DFT results

orthorhombic WP (r2SCAN structure, axes b < a < c) was studied in PBEsol, where its Sharvin conductance per unit area through the (111) plane equals 0.472 ×10¹⁵ S/m².

Within HSE06, Pt5Al3 (space group Pbam) (r2SCAN structure, axes c < a < b) is found to have a Sharvin conductance per unit area through the (001) plane of 0.333 ×10¹⁵ S/m², a Sharvin conductance per unit area through the (100) plane of 0.327 ×10¹⁵ S/m², a Sharvin conductance per unit area through the (010) plane of 0.450 ×10¹⁵ S/m², a Sharvin conductance per unit area through the (110) plane of 0.365 ×10¹⁵ S/m², a Sharvin conductance per unit area through the (101) plane of 0.332 ×10¹⁵ S/m² and a Sharvin conductance per unit area through the (011) plane of 0.361 ×10¹⁵ S/m².